Computed values

At the DFT (r2SCAN) level, Co3GaGe3 (C2) shows a volume of 13.6 Å³/atom.